First-principles data

r2SCAN gives Cd2LiIO6 (#148) a distance to the next valence band of 0.00 eV.
r2SCAN predicts that TaLiAs2O6 (#5) has a distance to the next valence band of 0.37 eV.
r2SCAN gives TaLaO4 (#14) a distance to the next valence band of 0.21 eV.
r2SCAN predicts that BaSiAs2O8 (#12) has a distance to the next valence band of 0.07 eV.